DFT results

formula & symmetry & case & method & remark & result \\
\hline
polar orthorhombic (Pca21) Hf0.5Zr0.5O2 & - & clamped to the polar phase's (001) plane at -2% biaxial strain, in its own lowest orientation, one quasi-random Hf16Zr16O64 cell & r2SCAN & not checked against measurements & pseudocubic lattice parameter, shortest axis 4.950 Å; intermediate pseudocubic lattice parameter 5.161 Å; long-axis lattice parameter of the pseudocubic cell 5.283 Å \\
Rb$_2$Au$_3$Tl & Pmma, No. 51 & relaxed using the r2SCAN functional, a the shortest axis and c the longest & r2SCAN + Boltzmann transport with a constant mean free path & not checked against measurements & orbital MR (B ⊥ I, Bλ = 100 T nm, three-axis average) 3.6 %; orbital MR (B ⊥ I, Bλ = 1000 T nm, three-axis average) 160 %; longitudinal Lorentz-force magnetoresistance Δρ/ρ$_0$ (three-axis mean, B × mean free path = 100 T nm) 1.2 %; longitudinal Lorentz-force magnetoresistance Δρ/ρ$_0$ (three-axis mean, B × mean free path = 1000 T nm) 17 % \\
Be + Zn system (two neutral atoms in free space) & - & zero of energy at infinitely separated atoms, lowest electronic state obtained & scalar-relativistic CCSD(T) & not checked against measurements & interaction energy ΔE$_{int}$ at 0.1 Å 8511.7 eV; interaction energy ΔE$_{int}$ at 0.125 Å 5929.4 eV; interaction energy ΔE$_{int}$ at 0.15 Å 4312.7 eV; interaction energy ΔE$_{int}$ at 0.2 Å 2459.4 eV; interaction energy ΔE$_{int}$ at 0.25 Å 1509.2 eV; interaction energy ΔE$_{int}$ at 0.3 Å 986.8 eV \\
unsupported 8-cation-layer HfO$_2$ (111) slab cleaved from the monoclinic P21/c phase & - & 49 Å² surface cell, 4 H$_2$O added to each of the top and bottom faces & PBEsol on r2SCAN+rVV10 geometries & not checked against measurements; sensitive to the arrangement of H & magnitude of the vacuum-level step across the film 0.00 eV \\
the reaction SiHI2* → SiI2* + H* on Si-terminated NbSi2(10-12) & - & - & optB88-vdW//rev-vdW-DF2 & the same calculation in rev-vdW-DF2 missed its lab check & energy barrier for the surface reaction from the adsorbed initial state 0.27 eV \\
amorphous indium gallium zinc oxide with an atomic ratio of In:Ga:Zn = 2:1:2 & - & 28 In atoms, undefected host, quenched structure no. 1 & HSE06 on r2SCAN geometries & such values missed their lab check, which had only other elements; a learned potential made the glass & ¹¹⁵In C_Q magnitude averaged over all sites 220 MHz; average absolute ¹¹⁵In NQCC (C_Q) across the 16 sites bonded to 5 O atoms 223 MHz; average absolute ¹¹⁵In NQCC (C_Q) across the 9 sites bonded to 6 O atoms 214 MHz \\
h-BN & P63/mmc & vacancy of N next to interstitial H, at the measured lattice, charge -1, spin 1/2, about Cs symmetry, nucleus: B with 3 N at 1.42 to 1.43 Å, 2.39 Å from the atom with the most spin & r2SCAN on HSE06 geometries & - & nuclear quadrupole coupling constant of ¹¹B 3.63 MHz; net spin within the atom's Voronoi cell 0.051 electrons \\
reaction [Ga(H$_2$O)$_6$]³⁺ + Br⁻ ⇌ [GaBr(H$_2$O)$_5$]²⁺ + H$_2$O in aqueous solution & - & - & PBE0-D3(BJ)/SMD//B3LYP-D4 with 12 explicit outer waters & the same calculation in ωB97M-V/SMD missed its lab check; the method's mean absolute error on like measurements is 2.2 log units & log10 of the stability constant at 25 °C -2.7 \\
reaction 3 Rh(Me-amd)(CO)2(g) + 4 SiH3N(CH3)2(g) → Rh3Si4(s) + 3 CH3NCCH2(g) + 4 CH3NCH2(g) + 3 HCN(g) + 6 CO(g) + 25/2 H2(g) & - & Me-amd: N,N'-dimethylacetamidinate & r2SCAN+rVV10//rev-vdW-DF2 & this method missed its lab check, putting depositions too far uphill & E$_{elec}$(products) − E$_{elec}$(reactants) 15.78 eV; ΔG$_{rxn}$ (200 °C, each gas at 1 bar) -0.53 eV; ΔG$_{rxn}$ (300 °C, each gas at 1 bar) -3.36 eV; ΔG$_{rxn}$ (400 °C, each gas at 1 bar) -6.22 eV \\
elementary step HI(ads) + O(ads) → OH(ads) + I(ads) on Mo(111) & - & - & optB88-vdW//rev-vdW-DF2 & the same calculation in rev-vdW-DF2 missed its lab check & energy barrier measured from the isolated adsorbed reactants 0.23 eV \\
gas-phase dissociation Nb(NtBu)Br2 → NbBr2 + NtBu & - & - & r2SCAN-D4//ωB97X-D3(BJ) & not checked against measurements & bond dissociation energy at 0 K 5.32 eV \\
TiAl$_3$ & I4/mmm, No. 139 & O$_{\mathrm{i}}$ center, in 1 bar H$_2$O + 1 bar H$_2$, provided no compound precipitates & PBEsol on rescaled r2SCAN geometries & not checked against measurements & common logarithm of the equilibrium O-to-host atom ratio in solid solution at 100 °C -3.5; common logarithm of the equilibrium O-to-host atom ratio in solid solution at 400 °C -2.6; common logarithm of the equilibrium O-to-host atom ratio in solid solution at 800 °C -2.1 \\
gaseous CHBr3 & - & name: tribromomethane & ωB97X-D3(BJ) & - & q$_{Hirshfeld}$(C) -0.05 e; q$_{Hirshfeld}$(H) 0.07 e; per-atom Br Hirshfeld charge -0.01 e \\
GaN & - & O$_{\mathrm{i}}$ center, lowest-energy configuration for each charge state & DD-r2SCAN & not checked against measurements & lowest principal value of the force dipole tensor at defect charge q = -2, Fermi level at the top of the valence band (positive when it dilates the crystal) 11.3 eV; second-largest principal value of the elastic dipole tensor P$_{ij}$ at q = -2 with the Fermi level at the valence band edge (positive sign for expansion) 11.3 eV; P$_{max}$(q = -2, E$_F$ = E$_{VBM}$), largest eigenvalue of the elastic dipole tensor (positive = expansion) 18.6 eV \\
HBr on β-Ga$_2$O$_3$(010) with a fluorinated surface of 2.9 terminal and 8.7 bridging F per nm² & - & coverage 0.73 per nm², reacted: split into Br (on Ga) and H (on F), 1 Br-H bond opened & RPBE-D3//r2SCAN+rVV10 & not checked against measurements; the surface is metastable, as it has a lower form; other products may be lower & ΔE$_{ads}$, reactive, from the gas phase (exothermic < 0) -0.75 eV \\
free-standing (001) slab of tetragonal (P42/nmc) Hf$_{0.5}$Zr$_{0.5}$O$_2$ with 6 cation layers & - & indexed with a = 3.6 Å, b = 3.6 Å, c = 5.2 Å, alternating Hf/Zr planes, (1×2) surface cell, unpassivated & r2SCAN+rVV10 & not checked against measurements & energy of the parent bulk crystal relative to the bulk monoclinic (P21/c) phase 94.5 meV per cation \\
interstitial Tl in amorphous Pd$_{78}$Cu$_6$Si$_{16}$ & - & optimized from starting points in the largest free-volume pockets, avg. over sites & r2SCAN & this method missed its lab check; a learned potential made the glass; single hops understate the barrier to diffusion & energy barrier of the most facile single hop 0.95 eV \\
the gas-phase reaction Ti(N(CH3)2)4 + C6H5OH → Ti(OC6H5)(N(CH3)2)3 + HN(CH3)2 & - & second reactant: a molecular model of a phenolic hydroxyl; surface modeled: an oxidised carbon mask, or a resist & ωB97X-D3(BJ) & - & newly formed Ti–O bond distance in product 1 1.86 Å; Mayer bond order (MBO) of the newly formed Ti–O bond in the first product 0.77; partial atomic charge (Hirshfeld) on Ti in product 1 0.53 e; r(H–N) for the bond formed in the second product 1.01 Å; Mayer bond order of the new H-N bond in the second product 0.98 \\
loss of one H atom from adsorbed CH$_3$N(C)CH$_3$ to the Rh(111) surface, leaving CH$_3$N(C)CH$_2$* and H* & - & - & RPBE//rev-vdW-DF2 & not checked against measurements & reaction energy for separately adsorbed reactants and products 0.75 eV \\
the gas-phase dissociation GeI → Ge + I & - & - & PBE0-D3(BJ)//ωB97X-D3(BJ) & not checked against measurements; an atom's spin-orbit lowering may be too small & bond dissociation energy at 0 K 2.98 eV \\
(0001) surface of fluorinated α-Al$_2$O$_3$, 15.3 F atoms/nm² & - & reaction AlI* + F* + HI(g) → AlI2* + HF(g) at a top Al atom (originally bonded to 3 O and 3 F), lateral cell area of 1.37 nm² & HSE06-D3(BJ)//r2SCAN+rVV10 & not checked against measurements & reaction energy of ligand uptake 1.78 eV \\
CH$_3$F surface species on a CoSi$_2$(111) slab with silicon termination & - & - & detailed balance with unit sticking on r2SCAN+rVV10//rev-vdW-DF2 & the same calculation in rev-vdW-DF2 missed its lab check on binding energies & log10 k$_{des}$ (s⁻¹) at 200 °C 12.2; log10 k$_{des}$ (s⁻¹) at 300 °C 12.4; log10 k$_{des}$ (s⁻¹) at 400 °C 12.5 \\
atomic Si(ads) on the Si/Ti-terminated (010) plane of FeB-type TiSi & - & ideal truncation of the bulk crystal & PBEsol + transition-state theory with r2SCAN vibrations & the same calculation in r2SCAN missed its lab check on pure metals' adatoms; this ideal face wouldn't be stable in equilibrium & log10 of the defect diffusion coefficient in cm²/s at 300 °C perpendicular to [001] -6.1 \\
Sc + Cs system (two neutral atoms in free space) & - & zero of energy at infinitely separated atoms, lowest electronic state obtained & scalar-relativistic PBE0 & not checked against measurements & interaction energy ΔE$_{int}$ at 1.2 Å 88.75 eV; interaction energy ΔE$_{int}$ at 1.3 Å 62.84 eV; interaction energy ΔE$_{int}$ at 1.4 Å 44.73 eV; interaction energy ΔE$_{int}$ at 1.5 Å 31.75 eV; interaction energy ΔE$_{int}$ at 1.6 Å 22.52 eV; interaction energy ΔE$_{int}$ at 1.8 Å 11.20 eV \\